DFT results

With HSE06, we obtain for magnesium cadmium zinc sulfide (Mg₂CdZnS₄) (P3m1, No. 156) (P3m1 chemical order, 10% hetero-pairs) an energy relative to the P3m1 order with 20% unlike pairs of 0.031 meV/atom.